Relaxed structures from a DFT study of Be on Si's site at the C core of the Lomer edge dislocation in SiC (F-43m)

They can include metastable forms and reference structures, such as a clean host or a free molecule. Learned potentials proposed many of the starting structures, and made any amorphous part.

The defect in the dipole's cell (BeC280Si279, charge -2), relaxed in r2SCAN:
560
Lattice="15.3561 -15.482 -1.5404 15.3562 15.482 1.5401 0 0 12.3218" pbc="T T T"
Si 15.304 -13.821 -0.003
C 16.968 -12.722 0
C 13.914 -12.648 0
Si 15.75 -9.395 0.002
Si 18.83 -9.441 0
Si 12.735 -9.325 -0.001
Si 9.729 -9.214 -0.001
C 20.433 -8.354 0
C 14.276 -8.264 0.001
C 17.317 -8.301 0.002
C 8.188 -8.195 0
C 11.269 -8.207 0.001
Si 6.648 -5.163 0
Si 9.725 -5.164 0
Si 12.734 -5.074 0
Si 15.733 -4.989 0
Si 18.826 -4.946 0
Si 21.972 -4.881 0.003
Si 25.119 -4.877 0.001
C 8.187 -4.177 0
C 5.177 -4.059 0
C 11.196 -4.059 0
C 14.163 -3.907 0
C 17.215 -3.86 0
C 20.34 -3.792 0
C 26.744 -3.797 -0.001
C 23.532 -3.713 0.006
Si 7.036 -1.04 0
Si 9.336 -1.04 0
Si 4.171 -0.677 -0.001
Si 12.197 -0.677 0
Si 1.114 -0.581 -0.003
Si 15.251 -0.583 0
Si 18.359 -0.515 -0.001
Si 28.71 -0.513 -0.012
Si 21.56 -0.369 -0.007
C 15.063 -14.904 1.54
Si 14.069 -11.569 1.54
Si 17.12 -11.632 1.54
C 18.76 -10.56 1.54
C 15.664 -10.487 1.54
C 12.675 -10.374 1.54
Si 8.188 -7.186 1.54
Si 11.271 -7.19 1.54
Si 14.287 -7.198 1.54
Si 17.329 -7.19 1.54
Si 20.438 -7.204 1.541
Si 23.545 -7.208 1.541
C 6.641 -6.176 1.54
C 9.734 -6.176 1.54
C 12.777 -6.118 1.54
C 15.787 -6.082 1.54
C 18.869 -6.074 1.54
C 21.986 -6.043 1.542
Si 8.186 -3.175 1.54
Si 5.247 -3.016 1.54
Si 11.124 -3.018 1.54
Si 14.041 -2.822 1.54
Si 17.1 -2.759 1.54
Si 20.264 -2.667 1.539
Si 26.818 -2.667 1.534
Si 23.555 -2.546 1.537
C 6.77 -2.049 1.54
C 9.603 -2.049 1.54
C 3.928 -1.759 1.54
C 12.444 -1.759 1.54
C 15.464 -1.671 1.54
C 18.559 -1.612 1.54
C 28.521 -1.611 1.538
C 21.772 -1.483 1.54
C 25.308 -1.484 1.543
Si 6.23 1.435 1.54
Si 10.14 1.436 1.54
Si 3.041 1.598 1.539
Si 13.328 1.598 1.54
Si 16.42 1.662 1.54
Si 27.639 1.749 1.528
Si 19.442 1.757 1.539
Si 22.259 2.08 1.536
Si 24.834 2.071 1.53
C 8.19 2.408 1.54
C 4.78 2.656 1.54
C 11.595 2.654 1.54
C 14.762 2.757 1.54
C 17.814 2.831 1.54
C 20.702 3.047 1.541
C 26.384 3.047 1.54
C 23.546 3.318 1.54
Si 6.624 5.946 1.54
Si 9.754 5.947 1.54
Si 12.902 6.041 1.54
Si 15.982 6.087 1.54
Si 18.994 6.162 1.54
Si 22.005 6.269 1.539
C 8.188 7.107 1.541
C 11.299 7.127 1.54
C 14.416 7.178 1.54
C 17.454 7.219 1.541
C 20.462 7.273 1.54
Si 18.993 10.41 1.54
Si 12.899 10.541 1.539
Si 15.991 10.498 1.539
C 14.511 11.624 1.538
C 17.565 11.575 1.54
Si 15.304 -13.821 3.084
C 16.968 -12.722 3.081
C 13.914 -12.648 3.081
Si 15.75 -9.395 3.079
Si 18.829 -9.442 3.08
Si 12.735 -9.325 3.082
Si 9.729 -9.214 3.082
C 20.432 -8.356 3.08
C 14.276 -8.264 3.08
C 17.316 -8.301 3.079
C 8.188 -8.195 3.08
C 11.269 -8.207 3.08
Si 6.648 -5.163 3.081
Si 9.725 -5.164 3.081
Si 12.734 -5.074 3.081
Si 15.733 -4.99 3.08
Si 18.826 -4.947 3.08
Si 21.971 -4.882 3.08
Si 25.122 -4.882 3.08
C 8.187 -4.177 3.081
C 5.177 -4.059 3.081
C 11.196 -4.059 3.081
C 14.163 -3.907 3.081
C 17.215 -3.86 3.08
C 20.341 -3.792 3.08
C 26.745 -3.795 3.08
C 23.542 -3.702 3.08
Si 7.035 -1.039 3.08
Si 9.336 -1.04 3.08
Si 4.17 -0.677 3.081
Si 12.198 -0.677 3.081
Si 1.115 -0.582 3.081
Si 15.252 -0.583 3.08
Si 18.36 -0.516 3.08
Si 28.718 -0.518 3.08
Si 21.559 -0.369 3.08
Si 25.528 -0.374 3.08
C 5.896 0.376 3.08
C 10.477 0.376 3.08
C 2.796 0.516 3.08
C 13.575 0.515 3.08
C 16.663 0.577 3.08
C 19.76 0.673 3.08
C 27.321 0.674 3.08
C 22.725 1.067 3.08
C 24.363 1.067 3.08
Si 8.188 3.578 3.08
Si 4.906 3.762 3.08
Si 11.468 3.762 3.08
Si 14.609 3.851 3.08
Si 17.659 3.918 3.08
Si 20.612 4.096 3.08
Si 26.476 4.09 3.08
Si 23.547 4.277 3.08
C 6.597 4.781 3.08
C 9.78 4.781 3.08
C 12.971 4.92 3.08
C 16.067 4.993 3.08
C 19.055 5.108 3.08
C 22.016 5.267 3.08
C 25.074 5.268 3.08
Si 11.295 8.28 3.081
Si 14.402 8.292 3.08
Si 17.441 8.288 3.08
Si 20.459 8.293 3.081
C 9.742 9.439 3.082
C 12.863 9.405 3.08
C 15.941 9.401 3.08
C 18.953 9.364 3.081
Si 14.623 12.727 3.078
Si 17.683 12.662 3.08
C 16.263 13.812 3.08
C 15.065 -14.901 4.623
Si 14.08 -11.559 4.62
Si 17.124 -11.629 4.621
C 18.764 -10.558 4.62
C 15.672 -10.479 4.616
C 12.676 -10.374 4.62
Si 8.188 -7.188 4.621
Si 11.272 -7.191 4.621
Si 14.287 -7.199 4.621
Si 17.328 -7.191 4.62
Si 20.438 -7.204 4.619
Si 23.545 -7.208 4.62
C 6.641 -6.177 4.621
C 9.734 -6.176 4.621
C 12.777 -6.119 4.621
C 15.788 -6.082 4.62
C 18.869 -6.075 4.62
C 21.986 -6.043 4.619
Si 8.186 -3.175 4.621
Si 5.247 -3.016 4.621
Si 11.124 -3.018 4.621
Si 14.041 -2.822 4.621
Si 17.1 -2.759 4.621
Si 20.264 -2.667 4.622
Si 26.818 -2.667 4.626
Si 23.555 -2.545 4.624
C 6.77 -2.049 4.621
C 9.603 -2.049 4.621
C 3.928 -1.759 4.621
C 12.444 -1.759 4.621
C 15.464 -1.671 4.621
C 18.559 -1.612 4.621
C 28.521 -1.611 4.623
C 21.772 -1.483 4.621
C 25.308 -1.484 4.618
Si 6.23 1.435 4.621
Si 10.14 1.436 4.621
Si 3.041 1.598 4.622
Si 13.328 1.598 4.621
Si 16.42 1.662 4.621
Si 27.639 1.749 4.632
Si 19.442 1.757 4.622
Si 22.259 2.08 4.625
Si 24.834 2.071 4.631
C 8.19 2.408 4.621
C 4.78 2.656 4.621
C 11.595 2.654 4.621
C 14.762 2.757 4.621
C 17.814 2.831 4.621
C 20.702 3.047 4.62
C 26.384 3.047 4.621
C 23.546 3.318 4.621
Si 6.623 5.945 4.62
Si 9.754 5.946 4.621
Si 12.903 6.04 4.621
Si 15.983 6.086 4.621
Si 18.994 6.162 4.62
Si 22.005 6.268 4.622
C 8.188 7.106 4.62
C 11.3 7.125 4.621
C 14.418 7.177 4.621
C 17.454 7.219 4.62
C 20.462 7.273 4.62
Si 18.994 10.41 4.621
Si 12.904 10.536 4.621
Si 15.993 10.496 4.621
C 14.512 11.623 4.621
C 17.565 11.576 4.621
C 13.939 -12.623 6.149
Si 15.314 -13.813 6.166
C 16.98 -12.716 6.16
Si 15.751 -9.395 6.16
Si 18.831 -9.44 6.161
Si 12.736 -9.327 6.162
Si 9.729 -9.217 6.162
C 20.434 -8.353 6.161
C 14.277 -8.264 6.16
C 17.318 -8.301 6.16
C 8.188 -8.196 6.161
C 11.27 -8.208 6.161
Si 6.648 -5.163 6.161
Si 9.725 -5.164 6.161
Si 12.735 -5.074 6.161
Si 15.733 -4.99 6.161
Si 18.826 -4.947 6.161
Si 21.972 -4.881 6.158
Si 25.12 -4.878 6.159
C 8.187 -4.177 6.161
C 5.177 -4.059 6.161
C 11.196 -4.059 6.161
C 14.163 -3.907 6.161
C 17.215 -3.861 6.161
C 20.34 -3.793 6.161
C 26.744 -3.797 6.162
C 23.532 -3.713 6.154
Si 7.036 -1.04 6.161
Si 9.336 -1.04 6.161
Si 4.171 -0.677 6.162
Si 12.198 -0.678 6.161
Si 1.114 -0.581 6.165
Si 15.251 -0.583 6.161
Si 18.359 -0.515 6.162
Si 28.71 -0.513 6.173
Si 21.56 -0.369 6.168
Si 25.503 -0.398 6.208
C 5.897 0.377 6.161
C 10.477 0.376 6.161
C 2.799 0.517 6.162
C 13.575 0.515 6.161
C 16.662 0.577 6.161
C 19.758 0.675 6.161
C 27.321 0.679 6.171
C 22.724 1.067 6.163
C 24.36 1.062 6.161
Si 8.189 3.578 6.161
Si 4.909 3.763 6.161
Si 11.468 3.762 6.161
Si 14.608 3.851 6.161
Si 17.659 3.919 6.161
Si 20.612 4.098 6.162
Si 26.475 4.085 6.17
Si 23.55 4.272 6.168
C 6.599 4.782 6.161
C 9.78 4.782 6.161
C 12.971 4.92 6.161
C 16.066 4.994 6.161
C 19.054 5.109 6.16
C 22.017 5.266 6.161
C 25.075 5.268 6.16
Si 11.295 8.279 6.16
Si 14.403 8.292 6.161
Si 17.442 8.288 6.161
Si 20.459 8.292 6.161
C 9.742 9.439 6.16
C 12.864 9.405 6.161
C 15.942 9.401 6.161
C 18.954 9.363 6.161
Si 14.623 12.727 6.163
Si 17.683 12.662 6.162
C 16.263 13.812 6.162
C 15.101 -14.895 7.701
Si 14.082 -11.56 7.701
Si 17.128 -11.627 7.701
C 18.767 -10.556 7.701
C 15.674 -10.479 7.701
C 12.678 -10.374 7.701
Si 8.188 -7.188 7.701
Si 11.272 -7.192 7.701
Si 14.287 -7.199 7.701
Si 17.329 -7.191 7.701
Si 20.44 -7.201 7.701
Si 23.545 -7.205 7.701
C 6.641 -6.177 7.701
C 9.734 -6.177 7.701
C 12.777 -6.119 7.701
C 15.788 -6.082 7.701
C 18.869 -6.074 7.701
C 21.988 -6.039 7.701
Si 8.187 -3.176 7.701
Si 5.248 -3.017 7.701
Si 11.124 -3.018 7.701
Si 14.041 -2.823 7.701
Si 17.099 -2.758 7.701
Si 20.268 -2.663 7.702
Si 26.769 -2.637 7.713
Si 23.588 -2.534 7.695
C 6.771 -2.049 7.701
C 9.603 -2.05 7.701
C 3.929 -1.759 7.702
C 12.444 -1.759 7.701
C 15.463 -1.671 7.701
C 18.557 -1.612 7.701
C 28.509 -1.607 7.706
C 21.769 -1.483 7.701
C 25.251 -1.529 7.682
Si 6.235 1.436 7.701
Si 10.14 1.436 7.701
Si 3.049 1.601 7.702
Si 13.327 1.598 7.701
Si 16.418 1.663 7.702
Si 19.442 1.759 7.703
Si 27.667 1.766 7.728
Si 24.839 2.025 7.748
Si 22.26 2.085 7.708
C 8.192 2.408 7.701
C 4.786 2.657 7.701
C 11.595 2.655 7.701
C 14.761 2.758 7.701
C 17.812 2.832 7.701
C 26.382 3.042 7.701
C 20.699 3.051 7.698
C 23.557 3.309 7.699
Si 6.625 5.947 7.701
Si 9.754 5.947 7.701
Si 12.902 6.041 7.701
Si 15.983 6.087 7.702
Si 18.995 6.161 7.701
Si 22.006 6.266 7.702
C 8.188 7.107 7.701
C 11.3 7.127 7.701
C 14.417 7.178 7.702
C 17.454 7.218 7.701
C 20.463 7.272 7.701
Si 18.993 10.41 7.701
Si 12.9 10.541 7.702
Si 15.991 10.498 7.703
C 14.511 11.624 7.703
C 17.565 11.575 7.701
Si 15.314 -13.813 9.236
C 16.98 -12.716 9.242
Si 15.751 -9.395 9.242
Si 18.832 -9.44 9.242
Si 12.736 -9.326 9.241
Si 9.729 -9.217 9.24
C 20.435 -8.353 9.242
C 14.277 -8.264 9.242
C 17.318 -8.3 9.242
C 8.188 -8.196 9.241
C 11.27 -8.208 9.242
Si 6.648 -5.163 9.241
Si 9.725 -5.164 9.241
Si 12.735 -5.074 9.241
Si 15.734 -4.99 9.241
Si 18.827 -4.946 9.241
Si 21.978 -4.873 9.241
Si 25.116 -4.874 9.241
C 8.187 -4.177 9.241
C 5.177 -4.059 9.241
C 11.196 -4.059 9.241
C 14.163 -3.907 9.241
C 17.215 -3.861 9.241
C 20.341 -3.792 9.241
C 26.733 -3.793 9.241
C 23.541 -3.704 9.241
Si 7.038 -1.04 9.241
Si 9.337 -1.041 9.241
Si 4.179 -0.677 9.242
Si 12.197 -0.677 9.241
Si 1.128 -0.577 9.242
Si 15.249 -0.583 9.241
Si 18.355 -0.514 9.241
Be 25.313 -0.482 9.241
Si 28.7 -0.483 9.241
Si 21.559 -0.363 9.241
C 5.904 0.377 9.241
C 10.477 0.376 9.242
C 2.813 0.518 9.242
C 13.574 0.515 9.241
C 16.659 0.577 9.241
C 19.749 0.677 9.241
C 27.443 0.776 9.241
C 24.341 1.023 9.241
C 22.705 1.077 9.241
Si 8.19 3.579 9.242
Si 4.911 3.764 9.242
Si 11.468 3.762 9.242
Si 14.608 3.852 9.242
Si 17.659 3.919 9.242
Si 20.613 4.095 9.241
Si 26.477 4.082 9.241
Si 23.552 4.265 9.241
C 6.6 4.783 9.242
C 9.78 4.782 9.242
C 12.971 4.921 9.242
C 16.066 4.994 9.242
C 19.054 5.108 9.242
C 22.019 5.263 9.241
C 25.075 5.266 9.241
Si 11.294 8.283 9.241
Si 14.4 8.294 9.242
Si 17.441 8.288 9.242
Si 20.459 8.292 9.241
C 9.741 9.441 9.241
C 12.861 9.408 9.242
C 15.941 9.401 9.242
C 18.953 9.363 9.241
Si 14.61 12.736 9.245
Si 17.682 12.663 9.242
C 16.263 13.813 9.242
C 13.939 -12.623 9.254
Si 24.839 2.025 10.734
C 15.065 -14.901 10.779
Si 14.08 -11.559 10.782
Si 17.125 -11.628 10.781
C 18.765 -10.557 10.782
C 15.672 -10.479 10.787
C 12.676 -10.374 10.783
Si 8.188 -7.187 10.781
Si 11.272 -7.191 10.781
Si 14.287 -7.199 10.782
Si 17.329 -7.191 10.782
Si 20.44 -7.201 10.782
Si 23.545 -7.205 10.782
C 6.641 -6.177 10.782
C 9.734 -6.176 10.782
C 12.777 -6.119 10.782
C 15.788 -6.082 10.782
C 18.869 -6.074 10.782
C 21.988 -6.039 10.782
Si 8.187 -3.175 10.782
Si 5.248 -3.017 10.782
Si 11.124 -3.018 10.782
Si 14.041 -2.822 10.781
Si 17.099 -2.758 10.781
Si 20.268 -2.663 10.78
Si 26.769 -2.637 10.77
Si 23.588 -2.534 10.788
C 6.771 -2.049 10.782
C 9.603 -2.05 10.782
C 3.929 -1.759 10.782
C 12.444 -1.759 10.782
C 15.463 -1.671 10.781
C 18.557 -1.612 10.781
C 28.509 -1.607 10.776
C 21.769 -1.483 10.781
C 25.251 -1.529 10.8
Si 6.235 1.436 10.782
Si 10.14 1.436 10.782
Si 3.049 1.601 10.781
Si 13.327 1.598 10.782
Si 16.418 1.663 10.781
Si 19.442 1.759 10.78
Si 27.667 1.766 10.755
Si 22.26 2.085 10.775
C 8.192 2.409 10.782
C 4.786 2.658 10.782
C 11.595 2.655 10.782
C 14.761 2.758 10.782
C 17.812 2.832 10.782
C 26.383 3.043 10.782
C 20.699 3.051 10.785
C 23.558 3.308 10.784
Si 6.625 5.947 10.782
Si 9.754 5.948 10.782
Si 12.902 6.042 10.782
Si 15.982 6.087 10.782
Si 18.994 6.162 10.782
Si 22.006 6.266 10.78
C 8.188 7.108 10.782
C 11.299 7.127 10.782
C 14.416 7.178 10.782
C 17.454 7.218 10.782
C 20.463 7.272 10.781
Si 18.992 10.411 10.782
Si 12.894 10.547 10.782
Si 15.989 10.499 10.782
C 14.508 11.624 10.782
C 17.564 11.575 10.782
Si 25.503 -0.398 12.274
C 5.897 0.377 12.322
C 10.477 0.376 12.322
C 2.799 0.517 12.321
C 13.575 0.515 12.322
C 16.662 0.577 12.322
C 19.757 0.675 12.322
C 27.321 0.679 12.311
C 22.724 1.067 12.32
C 24.36 1.062 12.321
Si 8.189 3.578 12.322
Si 4.909 3.763 12.322
Si 11.468 3.762 12.322
Si 14.608 3.852 12.322
Si 17.659 3.919 12.322
Si 20.612 4.098 12.321
Si 26.475 4.085 12.313
Si 23.55 4.272 12.315
C 6.599 4.783 12.322
C 9.78 4.782 12.322
C 12.971 4.921 12.322
C 16.066 4.994 12.322
C 19.054 5.109 12.323
C 22.017 5.266 12.322
C 25.075 5.268 12.323
Si 11.293 8.283 12.322
Si 14.4 8.294 12.321
Si 17.441 8.288 12.322
Si 20.459 8.293 12.321
C 9.741 9.441 12.323
C 12.861 9.408 12.321
C 15.941 9.401 12.321
C 18.953 9.363 12.322
Si 14.61 12.736 12.318
Si 17.682 12.663 12.322
C 16.263 13.812 12.321
